DFT results

## rutile TiO2, Os incorporated on the Ti sublattice, charge +2, spin 1, about C2h symmetry, nucleus: Ti with 6 O at 1.84 to 2.09 Å, 3.05 Å from the atom with the most spin, mean of 2 alike
r2SCAN on HSE06 geometries results
remark: not checked against measurements
quadrupole coupling constant eQV_zz/h for titanium-47: -14.2 MHz